{"compound": "BaSrBiSbO₆", "space_group": "R3", "method": "HSE06 hybrid DFT", "calculated minimum direct band gap [eV]": 3.98}